Calculations on Ba3GeS3O2 (Cmm2, orthorhombic) with PBEsol+D3 yield an average volume per atom of 25 Å3/atom.
Calculations on Z phase (TaCrN) with DFT (r2SCAN) (remark: without LO-TO splitting) yield a highest Γ-point phonon frequency of 589 cm⁻¹.